{"compound": "In-Ga-Zn oxide (amorphous, 2:1:2 metal atomic ratio)", "system": "O atom (bonded to 1 In and 2 Ga; 3.79 Å from the defect) at interstitial H (charge -1; as H on metal; nearest metals Zn at 1.7 Å, Zn at 1.7 Å, In at 2.7 Å, In at 3.2 Å and Zn at 3.4 Å)", "method": "r²SCAN", "remark": "such values missed their lab check; a learned potential made the glass; usually not the lowest form at this charge", "¹⁷O quadrupolar coupling constant C_Q [MHz]": 5.05, "quadrupolar asymmetry parameter ηQ": 0.58}
{"compound": "pristine Ru(0001)", "system": "reaction Hf(OtBu)4 → Hf(OtBu)3* + OtBu* (Hf(OtBu)4 = tetrakis(tert-butoxo)hafnium) at a full inhibitor layer of butanethiol (bound by BuSH → C4H9S* + ½ H2; 5.7 per nm²), 1.57 nm² cell, gas at 10 Pa", "method": "transition-state theory on r²SCAN+rVV10", "remark": "not checked against measurements; a surface atom is drawn up, over an unknown barrier; from a constrained structure, not a true saddle; with estimated vibrations", "base-10 logarithm of the Arrhenius A factor for reaction from the adsorbed precursor state in s⁻¹ at 250 °C": 11.8, "log10 of the rate constant from the adsorbed state in s⁻¹ at 250 °C": -78.2}
{"compound": "amorphous InGaZnO4 quenched at 270 K/ps", "system": "O atom (bonded to 3 In and 1 Zn; 2.98 Å from the defect) at interstitial H (charge +1; as a hydroxyl; nearest metals Zn at 2.4 Å, Zn at 2.5 Å, Ga at 2.6 Å, In at 2.8 Å and Zn at 2.8 Å)", "method": "HSE06 on r²SCAN geometries", "remark": "such values missed their lab check; a learned potential made the glass; includes a lasting rearrangement of the glass", "¹⁷O quadrupolar coupling constant C_Q [MHz]": 3.28}
{"compound": "the reaction MoO2N* → MoON* + O* on Mo/N-terminated β-Mo2N(001)", "method": "rev-vdW-DF2", "remark": "this method puts whole depositions too far uphill", "ΔrE for separately adsorbed species [eV]": 0.74}
{"compound": "amorphous In-Ga-Zn oxide (In:Ga:Zn = 5:1:3)", "system": "Ga atom (bonded to 4 O and 1 H; to 4 O without the defect; 1.70 Å from the defect) at interstitial H (charge -1; as H on metal; nearest metals Zn at 1.7 Å, Ga at 1.7 Å, Zn at 2.8 Å, Zn at 2.9 Å and Ga at 3.1 Å)", "method": "HSE06 on r²SCAN geometries", "remark": "such values missed their lab check; a learned potential made the glass; usually not the lowest form at this charge; includes a lasting rearrangement of the glass", "⁷¹Ga NMR quadrupolar coupling parameter C_Q [MHz]": -22.1}
{"compound": "formation of [ZrCl(OH)3(H2O)2] and H2O from [Zr(OH)4(H2O)2], Cl⁻ and H⁺ in aqueous solution", "method": "ωB97M-V/C-PCM//B3LYP-D4 with no outer waters and a literature proton hydration energy", "remark": "not checked against measurements, and ωB97M-V/SMD's mean absolute error on binding constants is 8.1 log units", "log K at 25 °C": 6.5}
{"compound": "GaCl3 adsorbed on clean Si(100)-(2×2), primitive cell, buckled dimers", "system": "coverage 0.85 per nm², intact", "method": "ωB97M-V//r²SCAN+rVV10", "remark": "the same calculation in r2SCAN+rVV10 missed its lab check; partly dissociated, with a bond stretched by over 18%; counts from the monomer, though the vapour can be largely dimers; at best metastable, as a reacted form is lower in r2SCAN+rVV10", "E_ads (negative for stable adsorption) [eV]": -2.59}
{"compound": "reaction Cu(iPr-amd)* → Cu(CH3CH(CH2)NC(CH3)NCH(CH3)CH3)* + H* on Al-terminated θ-CuAl2(001) precovered with 3.8 CH3 per nm²", "system": "1.83 nm² cell, iPr-amd: N,N'-diisopropylacetamidinate", "method": "harmonic transition-state theory on r²SCAN+rVV10//rev-vdW-DF2", "remark": "the same calculation in rev-vdW-DF2 missed its lab check on clean surfaces' barriers; the surface itself rearranges; the layer rearranges into a lower form than its reference; the search may have missed a lower arrangement of the layer; may be too fast, as any rise to the separated fragments isn't counted", "decadic logarithm of the forward rate coefficient in s⁻¹ at 200 °C": -5.9, "decadic logarithm of the forward rate coefficient in s⁻¹ at 300 °C": -2.7, "decadic logarithm of the forward rate coefficient in s⁻¹ at 400 °C": -0.5}